At the DFT-r2SCAN level, Ca2Mg7 in R-3m, no. 166 shows a mean Bader basin volume (Ca) of 18.4 Å³ and a mean Bader basin volume (Mg) of 24.6 Å³.

According to r2SCAN+rVV10, K8AuI3Br4 in R-3m, no. 166 has a mean Bader basin volume (K) of 22.3 Å³, a mean Bader basin volume (Au) of 54.0 Å³, a mean Bader basin volume (I) of 59.5 Å³ and a mean Bader basin volume (Br) of 49.1 Å³.

According to r2SCAN+rVV10, CsK3ZnSb2 in P63/mmc, no. 194 has a mean Bader basin volume (Cs) of 44.5 Å³, a mean Bader basin volume (K) of 25.6 Å³, a mean Bader basin volume (Zn) of 29.2 Å³ and a mean Bader basin volume (Sb) of 63.9 Å³.

According to DFT-r2SCAN, TmVO4 (thulium vanadate) in I41/a, no. 88 has a mean Bader basin volume (Tm) of 11.7 Å³, a mean Bader basin volume (V) of 6.8 Å³ and a mean Bader basin volume (O) of 12.4 Å³.

At the DFT-r2SCAN level, Sr3Ni2Ge3 in Cmcm, no. 63 shows a mean Bader basin volume (Sr) of 20.3 Å³, a mean Bader basin volume (Ni) of 19.0 Å³ and a mean Bader basin volume (Ge) of 28.5 Å³.

According to DFT-r2SCAN, ScMg5Cu6 in Cmmm has a mean Bader basin volume (Sc) of 11.2 Å³, a mean Bader basin volume (Mg) of 5.9 Å³ and a mean Bader basin volume (Cu) of 24.3 Å³.

According to r2SCAN+rVV10, C15H14InNOS in P-1, no. 2 has a mean Bader basin volume (N) of 13.5 Å³, a mean Bader basin volume (H) of 6.8 Å³, a mean Bader basin volume (In) of 16.4 Å³, a mean Bader basin volume (C) of 11.0 Å³, a mean Bader basin volume (O) of 15.2 Å³ and a mean Bader basin volume (S) of 25.1 Å³.

At the r2SCAN+rVV10 level, MnFeTe4 in C2/m, no. 12 shows a mean Bader basin volume (Mn) of 12.3 Å³, a mean Bader basin volume (Fe) of 12.4 Å³ and a mean Bader basin volume (Te) of 32.1 Å³.

At the DFT-r2SCAN level, BaInSn4 in F-43m, no. 216 shows a mean Bader basin volume (Ba) of 28.2 Å³, a mean Bader basin volume (In) of 31.5 Å³ and a mean Bader basin volume (Sn) of 30.8 Å³.

According to DFT-r2SCAN, SrCaPd2Ga2 in P-3m1 has a mean Bader basin volume (Sr) of 20.1 Å³, a mean Bader basin volume (Ca) of 13.7 Å³, a mean Bader basin volume (Pd) of 29.0 Å³ and a mean Bader basin volume (Ga) of 22.5 Å³.

According to DFT-r2SCAN, ScZr5Ni6 in Immm has a mean Bader basin volume (Sc) of 10.5 Å³, a mean Bader basin volume (Zr) of 14.7 Å³ and a mean Bader basin volume (Ni) of 18.3 Å³.

At the DFT-r2SCAN level, Ta6VRu5 in Cmmm, no. 65 shows a mean Bader basin volume (Ta) of 14.1 Å³, a mean Bader basin volume (V) of 11.4 Å³ and a mean Bader basin volume (Ru) of 18.3 Å³.

According to DFT-r2SCAN, MgZr2TaN4 in P2/m, no. 10 has a mean Bader basin volume (Mg) of 4.6 Å³, a mean Bader basin volume (Zr) of 11.1 Å³, a mean Bader basin volume (Ta) of 11.0 Å³ and a mean Bader basin volume (N) of 12.9 Å³.

At the r2SCAN+rVV10 level, RbHg3Cl7 in C2/m, no. 12 shows a mean Bader basin volume (Rb) of 28.3 Å³, a mean Bader basin volume (Hg) of 22.1 Å³ and a mean Bader basin volume (Cl) of 29.0 Å³.

At the r2SCAN+rVV10 level, Ba3WP4 in Pbca, no. 61 shows a mean Bader basin volume (Ba) of 29.7 Å³, a mean Bader basin volume (W) of 17.8 Å³ and a mean Bader basin volume (P) of 37.0 Å³.

At the r2SCAN+rVV10 level, Ag2BiCl6 in P42/mnm, no. 136 shows a mean Bader basin volume (Ag) of 17.4 Å³, a mean Bader basin volume (Bi) of 20.5 Å³ and a mean Bader basin volume (Cl) of 29.7 Å³.

According to r2SCAN+rVV10, CsCaYCl6 in P312 has a mean Bader basin volume (Cs) of 39.8 Å³, a mean Bader basin volume (Ca) of 13.1 Å³, a mean Bader basin volume (Y) of 14.0 Å³ and a mean Bader basin volume (Cl) of 36.4 Å³.

At the DFT-r2SCAN level, TiPdPt4 in Cmmm shows a mean Bader basin volume (Ti) of 8.8 Å³, a mean Bader basin volume (Pd) of 14.5 Å³ and a mean Bader basin volume (Pt) of 16.8 Å³.

According to r2SCAN+rVV10, C10H10FeN4O10 in P-1 has a mean Bader basin volume (Fe) of 10.1 Å³, a mean Bader basin volume (C) of 7.0 Å³, a mean Bader basin volume (O) of 16.7 Å³, a mean Bader basin volume (N) of 13.4 Å³ and a mean Bader basin volume (H) of 2.5 Å³.

According to DFT-r2SCAN, CsCl-type LuCd in Pm-3m has a mean Bader basin volume (Lu) of 17.7 Å³ and a mean Bader basin volume (Cd) of 30.6 Å³.

At the DFT-r2SCAN level, La2Ni5Ir5 in Pmmm, no. 47 shows a mean Bader basin volume (La) of 18.9 Å³, a mean Bader basin volume (Ni) of 11.6 Å³ and a mean Bader basin volume (Ir) of 18.7 Å³.

According to DFT-r2SCAN, BaS2O7 (barium pyrosulfate) in P-1, no. 2 has a mean Bader basin volume (Ba) of 25.7 Å³, a mean Bader basin volume (S) of 3.8 Å³ and a mean Bader basin volume (O) of 17.2 Å³.

According to r2SCAN+rVV10, CdZn2Cl6 in C2/c, no. 15 has a mean Bader basin volume (Cd) of 16.7 Å³, a mean Bader basin volume (Zn) of 12.2 Å³ and a mean Bader basin volume (Cl) of 30.6 Å³.

At the r2SCAN+U level, CoVO4 in C2/m, no. 12 shows a mean Bader basin volume (Co) of 7.1 Å³, a mean Bader basin volume (V) of 6.7 Å³ and a mean Bader basin volume (O) of 12.3 Å³.